Calculations on the reaction O-H* + Mo(C6H6)2 → O-Mo(C6H6)(C6H6·H)* at a full inhibitor layer of acetic acid (bound by AcOH + OH* → C2H3O2* + H2O; 3.4 per nm²) on non-crystalline SiO2 with 4.1 surface OH groups per square nanometer (10 Pa gas pressure, 1.45 nm² cell) with transition-state theory on rev-vdW-DF2//r2SCAN+rVV10 (remark: not checked against measurements; one patch of a glass that a learned potential made; the slab has a lower form; with estimated vibrations) yield a log10 of the rate constant of the reaction from the adsorbed state in s⁻¹ (250 °C) of -12.1.